formula	system	method	remark	log10(rate on TiSi2(001) / rate on SiO2) at 250 °C	log10(rate on TiSi2(001) / rate on SiO2) at 350 °C
bare C54-TiSi2(001) vs. a-SiO2 (4.1 OH/nm²)	initial uptake of dicarbonyl(methylcyclopentadienyl)(nitrosyl)molybdenum with no inhibitor, precursor at 10 Pa	transition-state theory on optB88-vdW//r²SCAN+rVV10 (no better than guessing on published processes)	r2SCAN+rVV10 missed its lab check on sticking probabilities; first steps on ideal surfaces, not a film's selectivity; one patch of a glass that a learned potential made; the slab has a lower form; this approach missed its lab check on selectivity; uptake on TiSi2(001) may be too high	9.9	9.1